DFT results

Q: What does HSE03 give for MnRh5In4 (P4/mmm)?
A: The density of states N(E) averaged over approximately EF ± 0.2 eV is 0.215 states/eV per atom, the electron spin polarization in an energy window around EF is 6.75 % and the largest atomic spin magnetic moment is 4.268 μ_B.

Task: estimate the WC result for Ti2RuRh (Fm-3m).
Answer: density of states N(E) averaged over approximately EF ± 0.2 eV 0.946 states/eV per atom and mean carrier speed at the Fermi energy 3.189 10⁵ m/s

Q: What does r²SCAN+D3(BJ) give for Hf2O (Pnnm)?
A: The density of states N(E) averaged over approximately EF ± 0.2 eV is 0.268 states/eV per atom.

Q: What does DFT (LDA) give for a (101) slab of CuGaAl (P4/nmm) (9.9-Å-thick slab)?
A: The density of states N(E) averaged over approximately EF ± 0.2 eV is 0.450 states/eV per atom.

Task: estimate the DFT-r2SCAN result for a (110) slab of VWGe4 (P4/mmm) (6.9-Å-thick slab).
Answer: density of states N(E) averaged over approximately EF ± 0.2 eV 0.602 states/eV per atom, electron spin polarization in an energy window around EF -6.41 % and largest atomic spin magnetic moment 2.196 μ_B

Q: What does DFT-PBEsol give for a (11-20) slab of Sr2PdAl (R3m) (13.1-Å-thick slab)?
A: The density of states N(E) averaged over approximately EF ± 0.2 eV is 0.896 states/eV per atom.

Q: What does rMS-RPBEl give for a (110) slab of NbAu2Ag (P4/mmm) (8.1-Å-thick slab)?
A: The density of states N(E) averaged over approximately EF ± 0.2 eV is 0.863 states/eV per atom.

Task: estimate the DFT (LDA) result for the (100) surface of Ag8Ge (I4/mmm) (8.6 Å film).
Answer: density of states N(E) averaged over approximately EF ± 0.2 eV 0.275 states/eV per atom

Q: What does DFT-PBEsol give for a (110) slab of Zn3Al (P4/mmm) (9.8-Å-thick slab)?
A: The density of states N(E) averaged over approximately EF ± 0.2 eV is 0.408 states/eV per atom.

Task: estimate the DFT-HSE06 result for a (100) slab of V4Ru4Ni5 (I4/m) (13.8-Å-thick slab).
Answer: density of states N(E) averaged over approximately EF ± 0.2 eV 0.519 states/eV per atom

Task: estimate the DFT-r2SCAN result for a (100) slab of Pd5Ni2 (I4/mmm) (4.0-Å-thick slab).
Answer: density of states N(E) averaged over approximately EF ± 0.2 eV 1.064 states/eV per atom, electron spin polarization in an energy window around EF -56.22 % and largest atomic spin magnetic moment 1.004 μ_B

Task: estimate the DFT (LDA) result for Mo2Cr (P-3m1).
Answer: density of states N(E) averaged over approximately EF ± 0.2 eV 0.748 states/eV per atom and mean carrier speed at the Fermi energy 5.723 10⁵ m/s

Q: What does v2-sregTM give for a slab model of the (100) surface of Ti3Ru4Al (~9 Å thick ({110} of the parent cubic lattice))?
A: The density of states N(E) averaged over approximately EF ± 0.2 eV is 0.631 states/eV per atom.

Task: estimate the DFT-r2SCAN result for WIr2In (P4/mmm).
Answer: density of states N(E) averaged over approximately EF ± 0.2 eV 0.423 states/eV per atom and mean carrier speed at the Fermi energy 7.243 10⁵ m/s

Task: estimate the HSE12 result for a slab model of the (10-10) surface of Y6MnSn2 (film thickness ~14 Å, plane indexed on the ordered lattice, Ge replacing the outermost Sn atoms).
Answer: density of states N(E) averaged over approximately EF ± 0.2 eV 0.360 states/eV per atom, electron spin polarization in an energy window around EF -69.60 % and largest atomic spin magnetic moment 4.291 μ_B

Task: estimate the HISS result for Fe6Co (R-3m) (remark: doubtful: the cells may be in different spin or electronic states, so their differences needn't come from the stated change).
Answer: density of states N(E) averaged over approximately EF ± 0.2 eV 0.427 states/eV per atom, electron spin polarization in an energy window around EF -60.69 % and largest atomic spin magnetic moment 3.075 μ_B

Task: estimate the DFT-PBEsol result for full-Heusler TiMn2Ge (Fm-3m).
Answer: density of states N(E) averaged over approximately EF ± 0.2 eV 0.782 states/eV per atom, mean carrier speed at the Fermi energy 2.186 10⁵ m/s, electron spin polarization in an energy window around EF -89.27 % and largest atomic spin magnetic moment 1.162 μ_B

Task: estimate the DFT-PBEsol result for the (11-20) surface of LaIrAl2 (R3m) (8.7 Å film).
Answer: density of states N(E) averaged over approximately EF ± 0.2 eV 0.542 states/eV per atom

Q: What does DFT-PBEsol give for a (100) slab of CaRuAsF (P4/nmm) (12.1-Å-thick slab)?
A: The density of states N(E) averaged over approximately EF ± 0.2 eV is 0.311 states/eV per atom.

Q: What does WC give for a (11-20) slab of V4AuAsN2 (P-6m2) (6.0-Å-thick slab)?
A: The density of states N(E) averaged over approximately EF ± 0.2 eV is 0.847 states/eV per atom.

Q: What does GAM give for a (010) slab of IrCo5 (Cm) (7.6-Å-thick slab)?
A: The density of states N(E) averaged over approximately EF ± 0.2 eV is 0.994 states/eV per atom, the electron spin polarization in an energy window around EF is -68.76 % and the largest atomic spin magnetic moment is 2.022 μ_B.

Q: What does DFT-HSE06 give for the (110) surface of RhO2 (Pa-3) (10.2 Å film)?
A: The density of states N(E) averaged over approximately EF ± 0.2 eV is 0.514 states/eV per atom.

Task: estimate the rev-vdW-DF2 result for HfTaSSe3 (Pm).
Answer: density of states N(E) averaged over approximately EF ± 0.2 eV 0.354 states/eV per atom

Task: estimate the r²SCAN+SOC result for Au4Al (I4/m).
Answer: density of states N(E) averaged over approximately EF ± 0.2 eV 0.284 states/eV per atom